crystal & space group & system & method & remark & result \\
\hline
KRhSe2 & P-3m1 & - & PBEsol & - & volume per atom 22.6 A^3/atom \\
Y2C3N6 & C2/m & - & GLLB-SC & - & electron effective mass 0.94 m0 \\
YPd2Si (10-10) surface & P6_3/mmc & 11.0 Å film & AM05 & doubtful & density of states N(E) averaged over approximately E_F ± 0.2 eV 0.550 states/eV per atom \\
InAlGa2SbAs3 & Pmm2 & - & r2SCAN & - & calculated band gap E_g 0.51 eV \\
MnFe2Pt & I4/mmm & - & r2SCAN & not the ground state & net spin moment 2.40 μ_B/atom \\
LaZrNbN3 (010) surface & P2_1/m & 9.9 Å film & r2SCAN & - & work function Φ 3.12 eV \\
CoVO4 (001) surface & C2/m & 17.8 Å film & HISS & - & E_vac − E_VBM 8.38 eV \\
SnGeSi5C & I-4 & - & LAK & - & enthalpy of formation 0.20 eV atom⁻¹ \\